bare Ni(111), ordered monolayer of the carboxylic acid C12H24O3 (R-COOH → RCOO* + ½ H2, R = 11-hydroxyundecyl), 5.5 molecules per nm², 2 per cell by rev-vdW-DF2 (remark: this kind of calculation missed its lab check) -> monolayer thickness d between the uppermost atoms of the uncoated substrate and of the molecules, neglecting H 16.4 Å
In-Ga-O in the amorphous phase (In:Ga at. ratio 1:2), O atom (bonded to 2 In and 1 Ga; 3.59 Å from the defect) at an O vacancy (charge +2; the missing O was bonded to 2 In and 1 Ga; nearest metals Ga at 2.0 Å, In at 2.1 Å, In at 2.5 Å, In at 3.0 Å and In at 3.2 Å) by r2SCAN meta-GGA (remark: not checked against measurements; a learned potential made the glass; without the cell's charged background, about 0.2 eV higher per unit of positive charge; with the core hole its sign may differ) -> initial-state ΔBE(O 1s) vs. the O mean in the defect-free film -0.05 eV, initial-state O 1s core-level binding energy shift relative to the same atom in the defect-free structure 0.09 eV
substitutional Cl at a Si site of the coincidence interface joining Si-terminated NiSi₂(111) to O-terminated alpha-quartz SiO₂(0001), most stable site, solute coverage 1 atom per 0.88 nm², 7:4 coincidence cell, 19.1° rotation, SiO₂ strained 2.4% and 2.4% by r2SCAN meta-GGA (remark: an idealized interface, with no sites tried inside the SiO2; the partner has distorted) -> minimum Cl-Si distance from the solute 2.21 Å, minimum Cl-Ni distance from the solute 2.40 Å, minimum Cl-O distance from the solute 2.83 Å, q_Bader of the Cl solute -0.73 e, site volume of the Cl solute from Voronoi tessellation 25.2 Å3
amorphous oxide with a metal composition of In:Ga:Zn = 1:3:2, O atom (bonded to 1 In, 1 Ga and 1 Zn; 3.08 Å from the defect) at interstitial H (charge -1; as a hydroxyl; nearest metals Zn at 2.4 Å, Zn at 2.4 Å, Zn at 2.4 Å, Ga at 2.6 Å and In at 2.7 Å) by r2SCAN meta-GGA (remark: such values missed their lab check; a learned potential made the glass; metals trap two of the electrons, and in HSE06 such forms are almost never as stable as charge +1; includes a lasting rearrangement of the glass) -> NQCC C_Q for ¹⁷O 4.43 MHz, quadrupolar asymmetry parameter η_Q 0.69
tungsten [Im3̄m, No. 229], Arᵢ center, Ar at its preferred site, with 4 W in its coordination shell by r2SCAN meta-GGA (remark: rough, from a coarse k-mesh) -> V_rel 21.0 Å3
In-Ga-O in the amorphous phase (In:Ga at. ratio 2:1), In atom (bonded to 6 O; 3.74 Å from the defect) at interstitial H (charge -1; as H on metal; nearest metals Ga at 1.7 Å, In at 1.9 Å, Ga at 3.0 Å, In at 3.2 Å and In at 3.4 Å) by r2SCAN meta-GGA (remark: such values missed their lab check, which had only other elements; a learned potential made the glass; the structure isn't a minimum in HSE06; usually not the lowest form at this charge; the sign means little, as η is near 1) -> quadrupole coupling constant C_Q of ¹¹⁵In -228 MHz, quadrupolar asymmetry parameter η_Q 0.90
C_B-doped cubic BN (F-43m) at 1.56% B-site occupancy (1.3×10^21 cm^-3), periodically repeated neutral impurity with 3m point symmetry, at the pure host's r2SCAN lattice constants, SOC not included by HSE06 on r²SCAN geometries (remark: not checked against measurements) -> computed average energy above E_v of the dopant-induced gap band in the majority-spin channel 3.52 eV, computed onset of the in-gap majority-spin impurity band (VBM set to zero) 3.33 eV, computed highest energy of the dopant-induced gap band in the majority spin channel with respect to the VBM 3.65 eV, degree of filling of the spin-majority impurity band in the forbidden gap 100 %, C contribution to the majority-spin impurity band in the band gap 45 %, contribution of the atoms neighboring C to the majority-spin in-gap impurity band 32 %
reaction Al(CH3CH(CH2)CH3)2(acac)* → Al(CH3CH(CH2)CH3)2* + acac* on Al-terminated NiAl(100), acac: acetylacetonate by harmonic transition-state theory on optB88-vdW//rev-vdW-DF2 (remark: the same calculation in rev-vdW-DF2 missed its lab check on barriers; only an estimate, as no saddle converged) -> log10 of the rate constant of the forward reaction in s⁻¹ at 200 °C 3.1, log10 of the rate constant of the forward reaction in s⁻¹ at 300 °C 5.0, log10 of the rate constant of the forward reaction in s⁻¹ at 400 °C 6.4, common logarithm of the rate constant of the back reaction in s⁻¹ per site, at 300 °C and unit coverages 5.8, log10 of the probability of reaction per surface impingement from the gas at 300 °C 0.0
In-Ga-O in the amorphous phase (In:Ga at. ratio 1:5), Ga atom (bonded to 4 O at 1.83 to 1.92 Å), pristine, quenched model 7 by LAK on r²SCAN geometries (remark: such values missed their lab check; a learned potential made the glass) -> ⁷¹Ga quadrupole coupling constant (C_Q) 20.0 MHz
bare C54-TiSi2(001), surface Ti atom (bonded to 8 Si, and to O and C of the adsorbate; level with the adsorbate-free surface's top heavy atom) beside reacted W(CO)6 (split into C6O5W (on Si and Ti) and O (on Si and Ti)), coverage 0.64 per nm² by PBEsol ΔSCF on r²SCAN+rVV10 geometries (remark: its lab check passed, but had no case like this; the thin slab distorts; the surface is metastable, as it has a lower form; other products may be lower) -> Ti 2p3/2 core-level shift with respect to the substrate line 0.65 eV
reaction Ni(EtCp)2* → Ni(cyclo[C(CHCH3)CHCHCHCH])(EtCp)* + H* on Ni/Si-terminated NiSi(111) precovered with 7.8 Ni per nm², slab cell with a surface area of 1.54 nm² by optB88-vdW//rev-vdW-DF2 (remark: the same calculation in rev-vdW-DF2 missed its lab check on clean surfaces' barriers; the clean surface was searched harder than the layer; it binds differently on the clean surface) -> transition-state energy relative to that on the clean surface, both referenced to the gas phase -0.67 eV
wurtzite zinc oxide [P6₃mc, No. 186], N_O center, 1 × 10^20 defects per cm^3, each with charge +1 and 2 unpaired electrons, no scattering by free carriers, mean over crystal directions by PBEsol (partly with r²SCAN force constants) + T-matrix and Boltzmann transport (remark: the same calculation in r2SCAN missed its lab check on dopants that give free carriers; leaves out scattering by the defect's spin or reorientation; from a small supercell, whose images affect the defect strongly; sensitive to a small gap between the defect's levels) -> κ_lat at 300 K with the defects modeled as pure mass disorder 46.4 W m⁻¹ K⁻¹